With DFT-HSE06, we obtain for CsMgAlF6 [Imma] a calculated minimum direct band gap of 9.50 eV.
Calculations on Tl7InO12 [R-3] with DFT-HSE06 yield a calculated minimum direct band gap of 0.50 eV.
Calculations on Li2FeO3 [C2/m] with r2SCANh yield a calculated minimum direct band gap of 2.19 eV, a crystallographic density Dx of 3.85 g cm⁻³ and an energy relative to competing phases of -2 meV per atom.
Calculations on MgBe6C2N2 [P-4m2] with DFT-HSE06 yield a calculated minimum direct band gap of 2.90 eV.
Calculations on Co2TeO6 [P-31m] with DFT-HSE06 yield a calculated minimum direct band gap of 4.33 eV.
With DFT-HSE06, we obtain for AgBI4 [I-4] a calculated minimum direct band gap of 4.12 eV.
Calculations on LiFeSe2 [P3m1] with r2SCANh yield a calculated minimum direct band gap of 1.50 eV, a crystallographic density Dx of 3.93 g cm⁻³ and an energy relative to competing phases of 109 meV per atom.
With DFT-HSE06, we obtain for Pb2ZrTiO6 [I4mm] a calculated minimum direct band gap of 3.87 eV.